DFT results

Task: estimate the DFT (r2SCAN) result for L21 AlZrCu₂.
Answer: absorptive part ε2 of the interband dielectric function averaged from 800 to 2500 nm 9.2

Q: What does r²SCAN shifted to the HSE06 gap give for orthorhombic GaAg₂SbS₄ (Pmn2₁)?
A: The static index of refraction (electronic only) is 2.72, the ε∞ is 7.41, the 589 nm refractive index is 3.07, the birefringence Δn at long wavelengths is 0.545, the Δn at 589 nm is 0.904 and the direct optical absorption onset E_onset at 1 μm⁻¹ is 2.47 eV.

Task: estimate the DFT (r2SCAN) result for rhombohedral Zn₆AuAg (R3̄).
Answer: shear modulus μ 35.9 GPa, modulus of elasticity 96.2 GPa, negative ratio of transverse to axial strain 0.34, density ρ 9.57 g/cm³, B 101 GPa and universal elastic anisotropy index 0.34

Q: What does DFT (r2SCAN) give for monoclinic RuLuO₄ (P2₁/c)?
A: The electron DOS effective mass is 1.8 mₑ, the electron effective density of states (Nc) at 300 K is 6e+19 cm^-3, the E(next same-spin CB) − E(lowest CB) is 0.00 eV, the effective mass of holes is 5.5 mₑ, the hole density-of-states effective mass is 11 mₑ and the effective DOS Nv (T = 300 K) is 8.8e+20 cm^-3.